DFT results

crystal & symmetry & case & functional & remark & result \\
\hline
4H-SiC & - & sulfur on the carbon site (S$_{C}$), in its lowest form at each charge & r2SCAN meta-GGA & not checked against measurements & lowest principal value of the elastic dipole (positive if it expands the crystal) (charge +1, Fermi level at the valence band top) 10.8 eV; middle principal value of the elastic dipole (positive if it expands the crystal) (charge +1, Fermi level at the valence band top) 15.8 eV; highest principal value of the elastic dipole (positive if it expands the crystal) (charge +1, Fermi level at the valence band top) 17.4 eV \\
monoclinic HfO2 & P21/c & interstitial Cu, in its lowest form at each charge & r2SCAN meta-GGA & not checked against measurements & lowest principal value of the elastic dipole (positive if it expands the crystal) (charge +1, Fermi level at the valence band top) 3.8 eV; middle principal value of the elastic dipole (positive if it expands the crystal) (charge +1, Fermi level at the valence band top) 7.2 eV; highest principal value of the elastic dipole (positive if it expands the crystal) (charge +1, Fermi level at the valence band top) 13.4 eV \\
α-Al$_2$O$_3$ & #167 & molybdenum on the aluminum site (Mo$_{Al}$), in its lowest form at each charge & r2SCAN meta-GGA & the supercell may bias an open shell's anisotropy; not checked against measurements & lowest principal value of the elastic dipole (positive if it expands the crystal) (charge -1, Fermi level at the valence band top) 7.9 eV; middle principal value of the elastic dipole (positive if it expands the crystal) (charge -1, Fermi level at the valence band top) 22.9 eV; highest principal value of the elastic dipole (positive if it expands the crystal) (charge -1, Fermi level at the valence band top) 22.9 eV \\
wurtzite AlN & #186 & hafnium–oxygen complex (Hf$_{Al}$–O$_{N}$), in its lowest form at each charge & DD-r²SCAN & not checked against measurements & lowest principal value of the elastic dipole (positive if it expands the crystal) (charge 0) 8.7 eV; middle principal value of the elastic dipole (positive if it expands the crystal) (charge 0) 16.1 eV; highest principal value of the elastic dipole (positive if it expands the crystal) (charge 0) 24.4 eV \\